First-principles data

PBEsol predicts that diffusion of ruthenium along the Σ3 (112)[1-10] symmetrical tilt grain boundary in face-centered cubic rhodium (remark: the same calculation in r2SCAN missed its lab check) has a Ru_Rh–V_Rh pair migration barrier along [1-10] of 1.26 eV, a Ru_Rh–V_Rh pair migration barrier along [11-1] of 1.27 eV, a migration energy of the Ru interstitial or interstitialcy along [1-10] of 0.84 eV and a migration energy of the Ru interstitial or interstitialcy along [11-1] of 0.84 eV.